First-principles data

[RPBE] Pd6B (space group C2/c), (001) surface (remark: on (001), next to Pd): RPBE energy barrier for O₂ dissociation from the molecularly adsorbed state = 1.072 eV, RPBE energy barrier for dissociative chemisorption of O₂(g) = 0.90 eV, RPBE dissociative adsorption energy of O₂ (adjacent fragments) = -0.60 eV, RPBE energy of the O₂ dissociation transition state relative to the gas-phase molecule and clean surface = 0.90 eV
[RPBE] (14-50) La₃Pd₄ surface (space group R-3, no. 148) (remark: on (14−50), next to La): RPBE energy barrier for O₂ dissociation from the molecularly adsorbed state = 0.022 eV
[RPBE] (301) Cu₈As surface (space group I4/mmm, no. 139) (remark: on (301), next to Cu): RPBE energy barrier for O₂ dissociation from the molecularly adsorbed state = 0.13 eV, RPBE dissociative adsorption energy of O₂ (adjacent fragments) = -2.70 eV